Simulation summary

- trigonal HfSiC₂ in P3m1, no. 156, -0.8% uniaxial strain along [1-100]: PBEsol on HSE06 bands + spin-orbit coupling one-third of the trace of the hole mobility tensor at room temperature 43.71 cm²/Vs, μp (∥ stress, 300 K) 54.66 cm²/Vs, average μh normal to the stress axis at room temperature 38.23 cm²/Vs
- B2PSb in R3m, +1% biaxial strain in the (0001) plane: PBEsol on HSE06 bands + spin-orbit coupling (remark: doubtful) one-third of the trace of the hole mobility tensor at room temperature 2317 cm²/Vs, mean in-plane hole mobility at room temperature (plane of strain) 2988 cm²/Vs, component of the hole mobility tensor normal to the strained plane at room temperature 976.4 cm²/Vs